First-principles data

clean (0001) surface of cobalt, reaction [C2H5O]* + MoO2Cl2 → Cl* + [C2H5O]MoO2Cl at a full inhibitor layer of ethanol (bound by EtOH → C2H5O* + ½ H2; 5.4 per nm²), 1.47 nm² cell, gas at 10 Pa by transition-state theory on r2SCAN+rVV10 (remark: not checked against measurements; the separated products may be too high; with estimated vibrations) → E_a for desorption of the gaseous product (Arrhenius, 400 °C) 1.73 eV, log10 of the prefactor of desorption of the gaseous product in s⁻¹ at 400 °C 18.4, log10 k_des (k_des in s⁻¹) for the gaseous product at 400 °C 5.4